Co2Ge3, (010) film, about 10 Å thick by DFT-LDA -> density of states within about 0.2 eV of the Fermi level 0.461 states/eV per atom
Ta2Cr(0 0 1) surface in I4/mmm, d_slab = 9.7 Å by OFR2 -> density of states within about 0.2 eV of the Fermi level 0.758 states/eV per atom
MgMo2Si2 in P4/mbm by DFT (PBEsol) -> density of states within about 0.2 eV of the Fermi level 0.233 states/eV per atom, shear modulus (Hill average) 114.5 GPa, Young's modulus (Hill average) 284.3 GPa, elastic constant C11 304.3 GPa, elastic constant C12 97.78 GPa, elastic constant C13 126.4 GPa
BaLa5Sb6(0 1 0) surface in C2/m, d_slab = 6.9 Å by HSEsol -> density of states within about 0.2 eV of the Fermi level 0.602 states/eV per atom
Ti7Nb3 in C2/m, (110) surface, 13.0 Å film by DFT (PBEsol) -> density of states within about 0.2 eV of the Fermi level 1.515 states/eV per atom
Ti2Pd2In in P4/mbm, (100) surface, 14.7 Å film by r2SCAN meta-GGA -> density of states within about 0.2 eV of the Fermi level 0.913 states/eV per atom
ScOsGe in P-62m by mBEEF -> density of states within about 0.2 eV of the Fermi level 0.271 states/eV per atom
InAl2C(10-10) surface in P6_3/mmc, d_slab = 13.5 Å by HSE06 hybrid DFT -> density of states within about 0.2 eV of the Fermi level 0.184 states/eV per atom
HfFeIrGa(1 1 0) surface in F-43m, d_slab = 8.7 Å by DFT (PBEsol) -> density of states within about 0.2 eV of the Fermi level 0.746 states/eV per atom, spin polarisation near the Fermi level -57.78 %, largest spin moment on one atom 1.829 μB
K2VBr6 in C2/m, (001) surface, 17.8 Å film by DFT (PBEsol) -> density of states within about 0.2 eV of the Fermi level 0.704 states/eV per atom, spin polarisation near the Fermi level 100 %, largest spin moment on one atom 1.071 μB
Sc2Pd3Al in P-3m1, (10-10) surface, 7.8 Å film by DFT (PBEsol) -> density of states within about 0.2 eV of the Fermi level 0.665 states/eV per atom
BaPdInGa in R3m, (11-20) surface, 8.9 Å film by DFT (PBEsol) (remark: doubtful) -> density of states within about 0.2 eV of the Fermi level 0.593 states/eV per atom
Sr2FeTaO6, thin film exposing the (010) face, ~11 Å thick, outermost O replaced by Se by r2SCAN meta-GGA -> density of states within about 0.2 eV of the Fermi level 0.152 states/eV per atom, spin polarisation near the Fermi level 2.66 %, largest spin moment on one atom 3.989 μB
PtNi8(1 0 0) surface in I4/mmm, d_slab = 3.7 Å by DFT (PBEsol) -> density of states within about 0.2 eV of the Fermi level 1.838 states/eV per atom, spin polarisation near the Fermi level -75.86 %, largest spin moment on one atom 0.805 μB
L12 PtNi3(1 1 1) surface, d_slab = 4.2 Å by r2SCAN meta-GGA -> density of states within about 0.2 eV of the Fermi level 1.095 states/eV per atom, spin polarisation near the Fermi level -66.80 %, largest spin moment on one atom 0.977 μB, orbital moment of the most magnetic element 0.040 μB
Sr5Mg in R32, (10-10) surface, 6.0 Å film by vdW-DF-C09 -> density of states within about 0.2 eV of the Fermi level 0.789 states/eV per atom
Hf4PdCu(1 1 0) surface in P4/mmm, d_slab = 4.5 Å by r2SCAN meta-GGA -> density of states within about 0.2 eV of the Fermi level 1.165 states/eV per atom
LuCu2Si2 in I4/mmm, (100) surface, 7.7 Å film by r²SCAN-L (remark: doubtful) -> density of states within about 0.2 eV of the Fermi level 0.455 states/eV per atom
BaSc2As2 in I4/mmm, (101) surface, 12.5 Å film by vdW-DF-cx -> density of states within about 0.2 eV of the Fermi level 1.092 states/eV per atom
Au3Ag6In2, (001) film, about 10 Å thick (on the ordered crystal's own axes) by DFT-LDA (remark: doubtful) -> density of states within about 0.2 eV of the Fermi level 0.300 states/eV per atom
Ta2CN in Cmc2_1 by r²SCAN+rVV10 -> density of states within about 0.2 eV of the Fermi level 0.504 states/eV per atom
MoRuGe4(0 1 0) surface in P2_1/m, d_slab = 5.2 Å by r2SCAN meta-GGA -> density of states within about 0.2 eV of the Fermi level 0.453 states/eV per atom
Mg3Y4Ru2(1 1 0) surface in P2/m, d_slab = 3.4 Å by AM05 -> density of states within about 0.2 eV of the Fermi level 0.855 states/eV per atom
Au5Zn4Al in P4/mmm, (110) surface, 4.5 Å film by r2SCAN meta-GGA -> density of states within about 0.2 eV of the Fermi level 0.314 states/eV per atom
Mg5Bi(10-10) surface in P-62m, d_slab = 9.6 Å by r2SCAN meta-GGA (remark: doubtful) -> density of states within about 0.2 eV of the Fermi level 0.553 states/eV per atom
Ag2CuSnSe4(1 0 0) surface in I-4, d_slab = 14.7 Å by r2SCAN meta-GGA -> density of states within about 0.2 eV of the Fermi level 0.540 states/eV per atom
YAgCuIn(1 1 0) surface in F-43m, d_slab = 7.1 Å by DFT-LDA -> density of states within about 0.2 eV of the Fermi level 0.705 states/eV per atom
Sc4Pd2AuGa(10-10) surface in R-3m, d_slab = 4.0 Å by r²SCAN+SOC -> density of states within about 0.2 eV of the Fermi level 0.915 states/eV per atom
LaPtRhGe2, thin film exposing the (100) face, thickness t ≈ 8 Å (ordered-cell indices), Ru substitution at the outermost Pt sites by DFT (PBEsol) -> density of states within about 0.2 eV of the Fermi level 0.522 states/eV per atom
YMnPdSi2, thin film exposing the (100) face, ~8 Å thick, outermost Mn replaced by Cu by DFT-LDA -> density of states within about 0.2 eV of the Fermi level 0.688 states/eV per atom, spin polarisation near the Fermi level -2.47 %, largest spin moment on one atom 2.369 μB
La6AgGa in I4/mmm, (100) surface, 5.3 Å film by r2SCAN meta-GGA -> density of states within about 0.2 eV of the Fermi level 1.240 states/eV per atom
Ti2Nb3N5(1 1 0) surface in I4/mmm, d_slab = 4.3 Å by HSE06 hybrid DFT -> density of states within about 0.2 eV of the Fermi level 0.348 states/eV per atom